RhTa (P4/nmm), (001) surface plane, film 11.9 angstroms in thickness by DFT (r2SCAN) → ⟨dNN⟩ 2.593 Å, film thickness measured between the outermost atomic centers 9.876 Å, minimum interatomic distance 2.512 Å
ScVAu4 (P4/mmm), neutral Au-on-Sc antisite, 24-atom cell, from the pure elements by hybrid DFT (HSE06) (remark: doubtful: it includes the strain energy of another functional's geometry) → E_f 3.0 eV